the third transition state in the aqueous cleavage of the Mo-O bond of MoO2(OH)-OMoO2OH (a cluster model of MoO3) by HF2⁻, 3 further explicit waters, etchant at 1 mol/L, a path on which the metal first binds the new group; at this point: Mo-O breaks; ωB97M-V/SMD//B3LYP-D4; intrinsic atomic orbital partial charge on the central molybdenum atom: 1.99 e; leaving-oxygen IAO charge: -0.75 e
α-quartz SiO2 (space group P3221), C on O's site next to C on Si's site, charge +1, spin 1/2, about C1 symmetry, nucleus: Si with 4 O at 1.59 to 1.70 Å, 4.01 Å from the atom with the most spin; r²SCAN on HSE06 geometries; spin density integrated over the atom's Voronoi cell: 0.003 electrons
H atom elimination from Si<sub>2</sub>H<sub>5</sub>Cl upon gas-phase electron capture to leave the SiH<sub>3</sub>SiHCl⁻ anion, parent molecule: chlorodisilane; r²SCAN-D4//ωB97X-D3(BJ) (remark: not checked against measurements); thermochemical threshold at 0 K: 1.57 eV
AlCpCl adsorbed on Al-terminated γ-TiAl(110); RPBE//rev-vdW-DF2 (remark: the same calculation in rev-vdW-DF2 missed its lab check; some starts fell apart, so it may be short-lived); formation energy referenced to solid Al and gas-phase CH<sub>4</sub>, HCl and H<sub>2</sub>: 4.71 eV
Mo (space group No. 229), iron on the molybdenum sublattice at the γ<sub>us</sub> configuration for (112) slip by 1/2[11-1]; RPBE on r²SCAN geometries (remark: not checked against measurements); E<sub>seg</sub> at the site nearest the fault plane, negative for binding: -0.435 eV
gas-phase protolysis Ir(acac)(CO)2 + CH3OH → Ir(CH3O)(CO)2 + Hacac, Hacac: acetylacetone (enol), acac: acetylacetonate; transition-state theory with Eckart tunneling on PW6B95-D3(BJ)//ωB97X-D3(BJ) (remark: the same calculation in ωB97M-V missed its lab check on rates; in ωB97M-V at 300 °C it's limited by the products' separation, so only an upper bound); log₁₀ of the rate coefficient in cm³ molecule⁻¹ s⁻¹ at 100 °C in the high-pressure limit: -27.3; log₁₀ of the rate coefficient in cm³ molecule⁻¹ s⁻¹ at 200 °C in the high-pressure limit: -23.1; log₁₀ of the rate coefficient in cm³ molecule⁻¹ s⁻¹ at 300 °C in the high-pressure limit: -21.0; log₁₀ of the rate coefficient in cm³ molecule⁻¹ s⁻¹ at 400 °C in the high-pressure limit: -19.8
the gas-phase dissociative ionization e⁻ + TeO2Br → TeOBr + O⁺ + 2 e⁻; PBE0-D3(BJ)//ωB97X-D3(BJ) (remark: not checked against measurements); thermochemical threshold at 0 K: 16.20 eV
loss of one H atom from adsorbed CH<sub>2</sub>CO to the W(110) surface, leaving CHCO* and H*; RPBE//rev-vdW-DF2 (remark: not checked against measurements); ΔE of reaction with adsorbates at infinite separation: -0.76 eV
amorphous InGaZnO<sub>4</sub> (a-InGaZnO<sub>4</sub>), O atom (bonded to 1 In, 1 Ga and 2 Zn; 2.74 Å from the defect) at an O vacancy (charge +2; the missing O was bonded to 2 In and 2 Ga; nearest metals Ga at 2.2 Å, In at 2.3 Å, Ga at 2.3 Å, In at 2.7 Å and Zn at 3.0 Å); LAK on r²SCAN geometries (remark: such values missed their lab check; a learned potential made the glass; includes a lasting rearrangement of the glass); oxygen-17 quadrupolar coupling C_Q: -2.91 MHz
dissociative (e,2e) reaction of gas-phase BF<sub>2</sub>(OH<sub>2</sub>) leading to neutral BF(OH<sub>2</sub>) and the F⁺ ion; B2GP-PLYP-D3(BJ)//ωB97X-D3(BJ) (remark: not checked against measurements; a ligand is only loosely held, with no true bond); thermochemical threshold at 0 K: 22.43 eV
gas-phase reaction Si(NCO)(NMe2)3 → Si(NMe2)3 + NCO; a collision-limit estimate on PBE0-D3(BJ) (remark: not checked against measurements); upper-bound log10 k(p→∞) at 200 °C, with k in s⁻¹: -37.8; upper-bound log10 k(p→∞) at 300 °C, with k in s⁻¹: -27.8; upper-bound log10 k(p→∞) at 400 °C, with k in s⁻¹: -20.8
reaction Ru(C2H5)Cp(CO)2* + O* → Ru(cyclo[CCHCHCHCH])(C2H5)(CO)2* + OH* on Ru(0001); harmonic transition-state theory on optB88-vdW//rev-vdW-DF2 (remark: the same calculation in rev-vdW-DF2 missed its lab check on barriers; a ligand is bound by another atom than usual); log10 of the reverse rate constant in s⁻¹ at 300 °C, per site at unit coverages: -4.4
hydroxylated wurtzite ZnO(0001) bearing 5.6 μ-OH per nm², after Br replaced 0.9 OH per nm², reaction OH(surface) + HBr(g) → Br(surface) + H2O(g), cell area 1.08 nm²; r²SCAN+rVV10 (remark: not checked against measurements; a rebuilt layer, which a real surface needn't reach; the polar slab has an unscreened field); mean energy of reaction for building up this coverage from zero: -1.45 eV
Cl⁻ production by DEA to gas-phase TaOCl<sub>2</sub> with TaOCl as the neutral fragment; PBE0-D3(BJ)//ωB97X-D3(BJ) (remark: not checked against measurements; a ground state's spin is unsure; lacks the spin-orbit correction); thermochemical threshold at 0 K: 1.80 eV
neutral K atom interacting with a neutral As atom in vacuum, lowest-lying state found, unrestricted orbitals; scalar-relativistic r²SCAN; net number of unpaired electrons at 1.1 Å: 0.00; net number of unpaired electrons at 1.2 Å: 0.00; net number of unpaired electrons at 1.3 Å: 0.00; net number of unpaired electrons at 1.4 Å: 0.00; net number of unpaired electrons at 1.5 Å: 0.00; net number of unpaired electrons at 1.6 Å: 0.00
gaseous tris(dimethylamido)bismuth (Bi(NMe2)3), Bi atom (bonded to 3 N), isolated molecule; r²SCAN ΔSCF on r²SCAN+rVV10 geometries (remark: its lab check passed, but lacked some of these elements); core-level Bi 4f7/2 binding-energy shift (relative to Bi bonded to 3 C in gaseous BiMe3): 0.36 eV; initial-state part of the Bi 4f7/2 shift (relative to Bi bonded to 3 C in gaseous BiMe3): 0.62 eV; final-state (screening) part of the Bi 4f7/2 shift (relative to Bi bonded to 3 C in gaseous BiMe3): -0.26 eV
non-crystalline AlN, reaction Al-N + HBr → Al-Br + H-N of one molecule with one Al-N bond, at one 1.86 Å bond chosen for a low-lying TS, where the attacked Al has 4 N neighbors and the leaving N has 4 Al, at 86°, 107° and 162° to the bond; PBE0-D3(BJ) on r²SCAN+rVV10 geometries (remark: the same calculation in r2SCAN+rVV10 missed its lab check on reaction energies; a learned potential made the glass; other bonds change too; the search is unsure in glasses with a metal; the molecule falls apart with no barrier; the attacked bond doesn't fully break); Δ<sub>r</sub>E relative to the infinitely separated molecule and glass, negative if exoergic: -0.43 eV
ScAl<sub>3</sub> (space group No. 221), freestanding [110]-oriented nanowire, 0.47 nm in diameter,, 6 atoms/cell, cell formula Al<sub>4</sub>Sc<sub>2</sub>, 300 K, I ∥ wire axis; PBEsol on rescaled r²SCAN geometries (remark: not checked against measurements); ballistic quantum conductance at ΔE<sub>F</sub> = -0.2 eV: 1.96 G₀; ballistic quantum conductance at ΔE<sub>F</sub> = -0.1 eV: 2.00 G₀; ballistic quantum conductance at ΔE<sub>F</sub> = +0.1 eV: 2.92 G₀; ballistic quantum conductance at ΔE<sub>F</sub> = +0.2 eV: 2.40 G₀
alpha-Ge, B–O defect pair (B<sub>Ge</sub>–O<sub>i</sub>), at the measured lattice, charge -1, atom: B with 1 O at 1.37 Å and 3 Ge at 2.15 to 2.17 Å, part of the defect; PBEsol ΔSCF on r²SCAN geometries (remark: such values missed their lab check, which had only other elements; one k-point can split like atoms by about 0.3 eV); B 1s core-level shift with respect to B_Ge in the -1 charge state: 0.53 eV
substitutional Sb at a top-layer Al site of the Al/Co-terminated CoAl(110) surface; RPBE on rescaled rev-vdW-DF2 geometries (remark: the same calculation in rev-vdW-DF2 missed its lab check on pure metals); energy change on replacing one aluminum atom with antimony drawn from gaseous SbH<sub>3</sub> less 3/2 H<sub>2</sub>, the removed atom going to solid aluminum: -1.29 eV; segregation energy relative to the equivalent site 4.1 Å below the surface (negative if this site is favored): -2.39 eV
pristine GaN(10-10), etch step CH2F2(g) → CH2F (on 1 N) + F (on 1 Ga) (CH2F2 breaking its C-F bond), in-plane cell area of 0.99 nm²; HSE06-D3(BJ)//r²SCAN+rVV10 (remark: not checked against measurements); adsorption energy ΔE<sub>ads</sub> of the unreacted species (more negative = more strongly bound): -0.58 eV; E<sub>rxn</sub> (product minus isolated reactants): -2.63 eV
gas-phase ion-pair formation e⁻ + HfH(iPr)3 → HfH(iPr)2⁺ (rearranged) + iPr⁻ + e⁻; B2GP-PLYP-D3(BJ)//ωB97X-D3(BJ) (remark: not checked against measurements); thermochemical threshold at 0 K: 8.89 eV
otherwise uncovered Si(001)-2×1 surface, one Sn atom buried just below the reacting site, reaction H* + H* → H2(g) (recombinative desorption) at neighbouring atoms of two dimers in one row (Si-H and Si-H), surface supercell of 2.36 nm²; transition-state theory on rev-vdW-DF2//r²SCAN+rVV10 (remark: r2SCAN+rVV10 missed its lab check on barriers); log10 of the rate coefficient for crossing the barrier, in s⁻¹, at 400 °C: 1.9; log10 of the rate coefficient for crossing the barrier, in s⁻¹, at 600 °C: 4.6; log10 of the rate coefficient for crossing the barrier, in s⁻¹, at 800 °C: 6.2; log10 of the rate coefficient for crossing the barrier, in s⁻¹, at 1000 °C: 7.4
an N vacancy near the interface of pseudomorphic Al0.25Ga0.75N on GaN(0001), 1.0 Å into the Al0.25Ga0.75N from interface 1, the Ga face, (0001), of GaN against Al0.25Ga0.75N, at a site bonded to 4 Ga; HSE06 (remark: one site in one model; this method missed its lab check); trap energy E<sub>T</sub> − E<sub>v</sub> in GaN band-edge reference, vertical transition 0 → -1: 3.90 eV; relaxation energy after the vertical transition from charge 0 to -1: 0.70 eV; trap energy E<sub>T</sub> − E<sub>v</sub> in GaN band-edge reference, vertical transition -1 → 0: 2.44 eV; relaxation energy after the vertical transition from charge -1 to 0: 0.76 eV; ΔQ = (Σ m<sub>i</sub> ΔR_i²)^½ between charge states 0 and -1: 2.9 amu^½ Å